1. C interstitial near the polar-face interfaces of SiO$_2$ on 4H-SiC, model 3, depth 1.9 Å into 4H-SiC measured from interface 1, the (0001) Si face of 4H-SiC facing SiO$_2$, 1 C and 2 Si bonding partners at charge +2, 4 Si at charge -2: r2SCAN (remark: one site in one model; its depth differs with its charge; the same calculation in HSE06 missed its lab check) ε(+2/+1) − E$_{VBM}$, 4H-SiC 0.28 eV